First-principles data

We ran SOGGA on europium thiosilicate (space group #11) and found that its maximum spin magnetic moment on a single atom is 6.639 μ_B.
When Nb2PtAl3 (space group P63/mmc) is calculated with PET-MAD-S 1.6 (machine-learned potential), the C44 is 101.4 GPa, the polycrystalline Poisson's ratio ν (Hill average) is 0.229, the longitudinal wave velocity of the polycrystalline aggregate is 6.177 km s⁻¹, the polycrystalline transverse sound velocity is 3.660 km s⁻¹ and the Debye temperature (elastic) is 483.5 K.
When a neutral S vacancy in a sheet of Hf3S3Se2Te (36-atom cell) is calculated with r2SCAN (remark: doubtful), the work function Φ is 4.58 eV.
We ran r2SCAN on the (110) surface of half-Heusler ScNiSb (12.8 Å film) and found that its E_vac − E_CBM is 3.69 eV.
When tetraarsenic triselenide (space group #166) is calculated with HSE06+D3(BJ), the calculated HOMO-LUMO energy gap ΔEHL is 0.022 eV.
When Fe9Ge (space group #12) is calculated with r2SCAN, the formation energy from the elements is -0.05 eV per atom.
When an isolated sheet of titanium dichloride (space group #12) (1 layer) is calculated with HSE06+D3, the average nearest-neighbor distance ⟨dNN⟩ is 2.433 Å, the thickness t measured between outermost atomic centres is 3.516 Å, the unit-cell edge length a is 3.197 Å and the length of lattice vector b is 5.842 Å.
We ran PET-MAD-S 1.6 (machine-learned potential) on In2Ga3AlSb6 (space group #115) and found that its bulk modulus is 46 GPa.
When the (100) surface of inverse trirutile Cr2WO6 (space group #136) (4.6 Å film) is calculated with HSE06 (remark: not the ground state), the average nearest-neighbor distance ⟨dNN⟩ is 1.827 Å, the z_max − z_min of the slab's atomic positions is 4.161 Å and the shortest interatomic distance is 1.789 Å.
When Ag2TaNbO6 (space group #123) is calculated with SevenNet-l3i5 (machine-learned potential), the mixing energy relative to AgTaO3 and AgNbO3 in the Pm-3m structure is -0.200 meV atom⁻¹.
When CaAg2Si2 (space group #69) is calculated with PET-MAD-S 1.6 (machine-learned potential), the average volume per atom is 19.1 Å³/atom.
When a neutral iridium antisite on the indium site in Sr2Ir2InSi (space group #99) (24-atom cell, from the pure elements) is calculated with r2SCAN, the formation energy E_f is 1.26 eV.
We ran HSE06 on Cr substituting for Si in Ag4SiO4 (space group P42/n) (1 in 4) and found that its calculated max. energy gap near EF is 1.835 eV, its calculated HOMO-LUMO energy gap ΔEHL is 1.835 eV, its total spin magnetic moment of the cell is 2 μ_B and its maximum spin magnetic moment on a single atom is 1.638 μ_B.
When Ra2Mg2SbPH2 (space group #6) is calculated with PET-MAD-S 1.6 (machine-learned potential), the average volume per atom is 25.7 Å³/atom.
When the neutral cobalt vacancy (site 1 of 4) in NbMoCo8Al2 (space group #156) (36-atom cell) is calculated with r2SCAN, the density of states within about 0.4 eV of the Fermi energy is 0.916 states/eV per atom, the degree of spin polarisation around EF is -38.81 %, the total spin magnetic moment of the cell is 41.04 μ_B and the maximum spin magnetic moment on a single atom is 1.837 μ_B.
We ran PBEsol on the (010) surface of Ca6IrAg5 (space group #65) (7.6 Å film) (remark: doubtful) and found that its density of states within about 0.2 eV of the Fermi energy is 0.547 states/eV per atom.